DFT results

According to GGA-PBE, ZrZn2Al (Fm-3m) has an average volume per atom of 16.9 Å³/atom. At the RPBE level, the (112) surface of Os-Rh-Ir compound OsRh₂Ir₂ (C2/m) shows a DFT (RPBE) adsorption energy for N* of -0.46 eV, a DFT (RPBE) adsorption energy for O* of 0.35 eV and a difference in energy of adsorption (N minus O) at the GGA-RPBE level of -0.81 eV. At the r²SCAN level, ZrCoSn (Pnma) shows a formation energy from the elements of -0.41 eV per atom. According to r²SCAN, HfSiSe (P4/nmm) has a net magnetic moment μ of 0.00 μB per atom.